Computed values

AcK<sub>3</sub>Sb<sub>2</sub>Se<sub>6</sub> (space group No. 12) by r²SCAN+rVV10 => energy of formation -1.22 eV/atom
LaS<sub>4</sub>SiTl (space group No. 4) by r²SCAN+rVV10 shifted to the HSE06 gap => onset of direct absorption at 1 per μm 3.70 eV, computed onset above band gap 0.27 eV, onset of direct absorption at 10 per μm 4.18 eV, direct absorption at 589 nm 0.00 per μm, efficiency of an ideal solar cell 0.5 μm thick by direct absorption 0.7 %
LaPtAuCd2 (space group I4mm) by r2SCAN => absorption of a small sphere in water (400 to 700 nm) 25 μm²/μm³, absorption of a small sphere in water (700 to 1350 nm) 4.7 μm²/μm³
CuFeSc<sub>2</sub> (space group No. 123) by r²SCAN with spin–orbit coupling => orbital moments (spins along c, Fe) 0.044 μB, orbital moments (spins along a, Fe) 0.055 μB